Calculated properties

With r²SCAN+D3(BJ), we obtain for Al<sub>3</sub>B<sub>5</sub>N<sub>8</sub> (#187) (under an applied pressure of 4 GPa) a change in cell volume of -10.68 %.